First-principles data

We ran PET-OMat-S (machine-learned potential) on monoclinic SnCd3Pt3Sb (Pm) ((100) in-plane biaxial strain of -2%) and found that its volume is 21.0 Å³/atom.
We ran MACE-MPA-0 (machine-learned potential) on C15 ZrMn2 (Fd-3m) and found that its volume is 14.7 Å³/atom.